Calculated properties

r2SCAN meta-GGA run on Ru2CrGa (P4/mmm) finished: plasma frequency = 2.81 eV, rms Fermi velocity = 3.19 ×10⁵ m/s, resistivity times mean free path = 24.6 ×10⁻¹⁶ Ω m², lowest plasma frequency = 0.94 eV, highest plasma frequency = 3.38 eV, resistivity times mean free path along best axis = 17.3 ×10⁻¹⁶ Ω m²